First-principles data

Substitutional Zr on the Al site (ZrAl) in alpha-aluminum oxide (μ_tot(q = +1) = 0 μB, μ_tot(q = 0) = 1 μB) was studied in HSE06 (remark: such values missed their lab check), where its relaxation energy (charge +1, from the geometry of charge 0) equals 1.17 eV, its Huang Rhys factor (charge +1, from the geometry of charge 0) equals 14, its effective phonon energy (charge +1, along the +1/0 configuration coordinate) equals 73 meV, its relaxation energy (charge 0, from the geometry of charge +1) equals 1.17 eV, its Huang Rhys factor (charge 0, from the geometry of charge +1) equals 15 and its effective phonon energy (charge 0, along the +1/0 configuration coordinate) equals 72 meV.
Within r2SCAN+rVV10, a Zr atom (bonded to 3 N and 5 C, and to Si and Ni of the surface) of intact adsorbed ZrCp(NMe2)3 on clean NiSi(010) surface (indexed in Pnma with b as the shortest axis) (adsorbate coverage of 0.44 per nm²) (remark: the thin slab distorts; the surface is metastable, as it has a lower form; partly dissociated, with a bond stretched by over 18%) is found to have a shortest bond length Zr-N of 2.08 Å, a longest bond length Zr-N of 2.62 Å, a shortest bond length Zr-C of 2.52 Å, a longest bond length Zr-C of 2.62 Å, a bond length Zr-Si (to the surface) of 3.05 Å and a bond length Zr-Ni (to the surface) of 3.22 Å.
Substitutional N on the O site (NO) in monoclinic zirconium dioxide (3-fold Zr-coordinated O site, mean distance 2.09 Å, total magnetic moment 0 μB for q = +3 and 1 μB for q = +2, metastable configuration for q = +2) was studied in DD-r2SCAN (remark: one charge is never the lowest (negative U); the spin is unsure; a lower electronic state was found; such values missed their lab check), where its vertical emission energy if radiative (electron capture at charge +3) equals 0.40 eV.
Within r2SCAN+rVV10//rev-vdW-DF2, hydrogen adatom on the Ir(211) surface precovered with 2.2 hfac per nm² (1.82 nm² cell, hfac: hexafluoroacetylacetonate) (remark: the same calculation in rev-vdW-DF2 missed its lab check on clean surfaces; the clean surface's cell may differ in width) is found to have a change in adsorption energy from the clean surface (positive if weaker) of 0.19 eV.
Within r2SCAN+rVV10, the band of the antisymmetric C-H stretch of CH3 bonded to S (2 modes per cell) at the reacting site after the step OH* + MeSO3H → O3SMe* + H2O on hydroxylated m-HfO2(-111) with 2.3 terminal and 2.3 bridging OH groups per nm² (simulation cell of 1.3 nm²) (remark: not checked against measurements; the product may have lower forms) is found to have an infrared intensity (per cell, field normal to the surface) of 0.0 km/mol.
Within r2SCAN-D4//ωB97X-D3(BJ), the reactant complex of the gas-phase reaction CoCp(CO) + Si(OH)3(Si(OH)3) → Co(Si(OH)3)2Cp(CO) (triplet; second reactant: a molecular model of an oxygen vacancy, which is an Si-Si bond; surface modeled: silica) (remark: not checked against measurements) is found to have an enthalpy at 298 K relative to the separated reactants of -49.8 kJ/mol.
Within PBEsol ΔSCF on HSE06+D3(BJ) geometries, a Hf atom (bonded to 5 O at 1.95 to 2.31 Å and 1 S at 2.52 Å; 2.3 Å from the defect's centre; 2.2 Å into the amorphous HfO2 from the interface) at an O vacancy (charge 0; 1.1 Å into the amorphous HfO2 from the interface) in a stack of a-HfO2 on monolayer MoS2 (remark: atoms' shifts narrowly missed their lab check; one small model of the interface; includes a wider rearrangement of the stack; atoms move off their sites; the frozen core made Hf's shifts 21% too large in test molecules) is found to have a core-level Hf 4f binding-energy shift (relative to the same atom without the defect) of 0.07 eV, an initial-state part of the Hf 4f shift (relative to the same atom without the defect) of 0.24 eV and a final-state (screening) part of the Hf 4f shift (relative to the same atom without the defect) of -0.17 eV.
SiH3CH3* → CH3* + SiH3* over CoSi(100) terminated by Co and Si, PF3 precoverage 4.3 nm⁻² (A = 1.17 nm²) was studied in r2SCAN+rVV10//rev-vdW-DF2 (remark: the same calculation in rev-vdW-DF2 missed its lab check on clean surfaces' barriers; the slab's lower magnetic state isn't used; the clean surface's value is doubtful), where its energy of the transition state less that on the clean surface, both relative to the gas equals 0.47 eV.
Within rev-vdW-DF2, the band of the symmetric Si-N stretch of N bonded to Hf and two Si (one mode per cell) at the reacting site before the step N-H* + N-Hf(NH2)3* → (N)2Hf(NH2)2* + NH3 (earlier: HfCl4 binds at N-H and loses Cl as HCl, then NH3 replaces the grafted group's Cl with NH2, releasing HCl (three times)) on (0001)-oriented β-Si3N4 with 6.0 NH2 and 6.0 NH surface species per nm² (simulation cell of 1.5 nm²) is found to have a mean length of the stretching bonds of 1.705 Å.
Within PBEsol, the band of the Hf-N stretch of N bonded to two C and Hf (mixed with the rock of CH3 bonded to C; one mode per cell) at the reacting site before the step O-Hf(NEtMe)(OH)2* + H2O → O-Hf(OH)3* + HNEtMe (earlier: Hf(NEtMe)4 binds at O-H and loses NEtMe as HNEtMe, then H2O replaces the grafted group's NEtMe with OH, releasing HNEtMe (twice)) on α-cristobalite SiO2(101) with 4.9 single silanols per nm² (1.6 nm² cell) (remark: not checked against measurements; less sure, as it couples to atoms that were held) is found to have an infrared intensity (per cell, field normal to the surface) of 16 km/mol.
An O vacancy holding two H (charge +2) in amorphous In-Zn-O with In:Zn = 1:1 was studied in r2SCAN (remark: not checked against measurements; a learned potential made the glass; without the cell's charged background, about 0.2 eV higher per unit of positive charge; with the core hole its sign may differ; some sites aren't minima in HSE06; some sites include a lasting rearrangement of the glass), where its initial-state O 1s binding-energy shift (averaged over the O other than a hydroxyl's within 4 Å of the defect, relative to the same atoms without it, mean over 7 sites) equals 0.11 eV, its initial-state O 1s binding-energy shift (averaged over the O other than a hydroxyl's within 4 Å of the defect, relative to the same atoms without it, lowest of 7 sites) equals -0.01 eV and its initial-state O 1s binding-energy shift (averaged over the O other than a hydroxyl's within 4 Å of the defect, relative to the same atoms without it, highest of 7 sites) equals 0.17 eV.
Within rev-vdW-DF2, inward hopping of O at the Si termination of IrSi(011) (axes b < a < c, the most weakly bound atom of an adsorbed layer of 5.1 O atoms/nm² (4 per cell), with the others left on the surface, from its most stable site on the surface to that up to 2.15 Å deep) (remark: not checked against measurements; the layer reconstructs the surface, and other reconstructions may be lower; metastable, as a structure with a displaced host atom lies lower; a whole plane shifted sideways, so it may depend on the slab's size; rough, as the saddle is mainly a motion of other atoms; the saddle leads to a state with another adatom moved) is found to have a zero-point correction to the barrier of -0.03 eV.
the reaction Ta(NH2)I5* → Ta(NH2)I4* + I* on N-terminated ε-TaN(10-11) was studied in r2SCAN+rVV10//rev-vdW-DF2 (remark: the same calculation in rev-vdW-DF2 missed its lab check; no saddle, as the path falls straight to the products), where its energy of the proposed path's top above the adsorbed reactant equals 0.02 eV.
Within BEEF-vdW on rev-vdW-DF2 geometries, an ordered monolayer of the phosphonic acid C4H11O3P (R-PO(OH)2 → RPO3H* + ½ H2, R = butyl) on bare Pt(111) surface (coverage 4.28 molecules nm⁻², 2 per surface cell) (remark: not checked against measurements) is found to have a reaction energy per molecule (from the uncoated surface and the gas, negative if favourable) of -0.50 eV and a work function of the uncoated surface of 5.92 eV.
Within r2SCAN+rVV10, the reaction Cu(acac)2 → Cu(acac)* + acac* (dissociative adsorption) on Co(0001) clean surface (surface supercell of 0.84 nm²) (remark: crowded by its periodic images; the saddle covers only a later part of the step) is found to have a Bader charge of the reacting Co atom at the transition state of 0.28 e and a Bader charge of the reacting Cu atom at the transition state of 0.62 e.
the reaction HCOOH* → HCOO* + H* on Mo(110) precovered with 2.7 N(CH3)2 per nm² (1.12 nm² cell) was studied in rev-vdW-DF2, where its O-H distance in the transition state (breaking bond) equals 1.25 Å, its magnitude of the transition state's imaginary frequency (rigid slab) equals 1279 cm-1, its net Bader charge on the adsorbate in the transition state equals -1.22 e and its zero-point correction to the forward barrier equals -0.18 eV.